Simulation summary

amorphous InGaZnO4, O atom (bonded to 1 In, 1 Ga and 2 Zn at 1.85 to 2.36 Å), defect-free, quenched sample 4
functional: LAK on r2SCAN geometries
remark: such values missed their lab check; a learned potential made the glass
C_Q (e²qQ/h) of ¹⁷O: -3.07 MHz